{"compound": "gas-phase ligand-exchange reaction RuOF₄ + SiH₂Cl₂ → RuOClF₃ + SiH₂ClF", "method": "PW6B95-D3(BJ)//ωB97X-D3(BJ)", "remark": "not checked against measurements; DFT didn't confirm the whole path; a lower saddle may exist", "transition-state enthalpy at 298 K (relative to the separated reactants, singlet path, step 2 of 2) [kJ/mol]": 19.8}